DFT results

YAu2Al2 in I4/mmm, point defect V(Al)[0], supercell size: 25 atoms by DFT-HSE06 -> density of states within about 0.4 eV of the Fermi level 0.421 states/eV per atom
MoWSi3C5 in Cm by DFT-PBEsol -> theoretical band gap 0.0 eV
Y3Ga2Sn2 in C2/m by PET-OMat-S (machine-learned potential) -> volume 25 Å³/atom
Ca3Al3Si2NbO14 in P321, point defect Hg(Al), 1 out of 6 by r2SCAN+rVV10 -> net spin moment of the cell 1 μB, largest spin moment on one atom 0.242 μB
In2SbBi in I-42d, (110) face, 9.4 Å thin film by DFT-HSE06 -> theoretical band gap 0.9 eV
BaN3Cl in P21/m, C substituting for N (3-fold site), 1 in 18 by DFT-HSE06 -> lattice constant a 4.551 Å, lattice constant b 5.622 Å, lattice constant c 7.937 Å, mean distance from the doped site to its nearest neighbour 1.202 Å, change in volume per atom 0.839 %
Sc4GeO8 in C2/m, (110) face, 8.9 Å thin film by HISS -> theoretical smallest direct gap 5.765 eV
Ti2ZrMoSe8 in C2/m, two-dimensional crystal, 2-layer stack by DFT-r2SCAN -> work function 5.6 eV
Mg2Fe3P in R-3m, point defect V(Fe)[0], supercell size: 24 atoms by mBEEF (remark: not the ground state) -> density of states within about 0.4 eV of the Fermi level 0.601 states/eV per atom, spin polarisation near the Fermi level -34.15 %, net spin moment of the cell 23.38 μB, largest spin moment on one atom 2.326 μB
Ti5IrGa2 in I4/mmm, (100) face, 9.0 Å thin film by DFT-PBEsol -> work function 4.6 eV
La2CuZn4Al3 in P-4m2 by rVV10 -> density of states within about 0.4 eV of the Fermi level 0.495 states/eV per atom
SrRhCoSi2 in I-4m2, (100) face, 8.0 Å thin film by DFT-HSE06 (remark: doubtful: it includes the strain energy of another functional's geometry) -> surface energy 1.6 J/m2
USbS in P4/nmm by DFT (LDA) -> density of states within about 0.2 eV of the Fermi level 1.969 states/eV per atom, spin polarisation near the Fermi level 81.34 %, largest spin moment on one atom 2.038 μB
Mg3Zn5S8 in P3m1, point defect P(S) (site 5 of 8), 1 out of 24 by DFT-PBEsol -> substitution energy 3.5 eV
SrGa2Si2 in P-3m1, (11-20) face, 4.2 Å thin film by DFT-r2SCAN -> mean distance to the nearest neighbour 2.586 Å, distance between the film's outermost nuclei 2.406 Å, shortest distance between two atoms 2.440 Å
In2Al2NAs3 in Amm2 by r2SCAN-L -> density of states within about 0.4 eV of the Fermi level 0.180 states/eV per atom